Simulation summary

| Crystal | Symmetry | Theory | Decomposition energy (negative if stable) [meV per atom] |
|---|---|---|---|
| Cs2Co2O5 | Aea2, No. 41 | r2SCAN+U | 104 |